Calculated properties

Task: estimate the r2SCAN meta-GGA result for TmZnSn2 (P4/nmm).
Answer: imaginary part of the dielectric constant due to interband transitions at 3 eV 21 and imaginary part of the dielectric constant due to interband transitions at 5 eV 7.1

Q: What does r²SCAN+rVV10 give for PdGa₂I₆Br₂ (C2/m)?
A: The distance to the convex hull is 3 meV/atom, the cohesive energy (E_coh) is 2.57 eV per atom, the theoretical density is 4.80 g/cm^3 and the DFT+SOC formation energy is -0.545 eV per atom.

Task: estimate the r2SCAN meta-GGA result for NiIrSi₂ (Pmc2₁).
Answer: formation energy -0.61 eV per atom

Task: estimate the r2SCAN meta-GGA result for LaPtSn₃ (Cmmm).
Answer: formation energy -0.75 eV per atom

Task: estimate the r2SCAN meta-GGA result for La₄AuAl₃ (P4/mmm).
Answer: real permittivity ε′ at 633 nm -7.6 and imaginary relative permittivity (2nk) at 633 nm 25

Q: What does r²SCAN+rVV10 give for BaAuBi (P6₃/mmc)?
A: The σ_abs/V for a small spherical nanoparticle in water at λ = 400–700 nm is 16 μm²/μm³ and the σ_abs/V for a small spherical nanoparticle in water at λ = 700–1350 nm is 2.1 μm²/μm³.

Task: estimate the r²SCAN+rVV10 result for SrRhSb (P21/c).
Answer: σ_abs/V for a small spherical nanoparticle in water at λ = 400–700 nm 21 μm²/μm³ and σ_abs/V for a small spherical nanoparticle in water at λ = 700–1350 nm 6.0 μm²/μm³

Q: What does r2SCAN meta-GGA give for NiPd₂Pt₉ (P4/mmm)?
A: The density of states at the Fermi level with spin-orbit coupling is 1.41 per eV per atom.